Q: What does DFT-r2SCAN give for the (001) facet of Cu2AuPd2 (C2/m) (slab thickness = 12.9 Å)?
A: The surface energy is 1.7 J/m2.

Q: What does DFT-r2SCAN give for the (10-10) facet of ZrYN2 (R-3m) (slab thickness = 9.5 Å)?
A: The surface energy is 2.6 J/m2.

Q: What does DFT-HSE06 give for the (11-20) facet of ordered NbW0.5Mo0.5C2 (P3m1) (slab thickness = 7.4 Å) (remark: doubtful: it includes the strain energy of another functional's geometry)?
A: The surface energy is 3.1 J/m2.

Q: What does HISS give for the (100) facet of Ni6RhW (I4/mmm) (slab thickness = 9.1 Å) (remark: doubtful: it includes the strain energy of another functional's geometry)?
A: The surface energy is 1.9 J/m2.